Formula & Space group & Method & Remark & Piezoelectric stress coefficient (e14) [C/m²] \\
\hline
ordered Cd$_{0.25}$Zn$_{0.75}$S & P$\bar{4}$3m & r2SCAN & signs depend on the cell's orientation & 0.18 \\